Computed values

## CoSi2(111) (bare, Si-Co-Si termination), surface Co atom (bonded to 7 Si, and to Cl of the adsorbate; 0.5 Å below the adsorbate-free surface's top heavy atom; one of 2 alike) beside reacted SOCl2 (split into OS (on Co and Si) and 2 × Cl (on Co and Si)), at a coverage of 0.91/nm²
RPBE ΔSCF on r2SCAN+rVV10 geometries results
remark: its lab check passed, but had no case like this; its calibration, in a metal, may not carry over; other products may be lower
Co 2p3/2 binding energy (referenced to the Fermi level, calibrated to one measured line): 778.33 eV

## bare Co(0001), surface Co atom (bonded to 9 Co, and to 2 C and Mo of the adsorbate; 0.2 Å above the adsorbate-free surface's top heavy atom) beside intact adsorbed Mo(CO)6, coverage 1.19 per nm²
r2SCAN ΔSCF on r2SCAN+rVV10 geometries results
remark: its lab check passed, but had no case like this; its calibration, in a metal, may not carry over; at best metastable, as a reacted form is lower; about the mean of a spin-split line
Co 2p3/2 binding energy (referenced to the Fermi level, calibrated to one measured line): 778.27 eV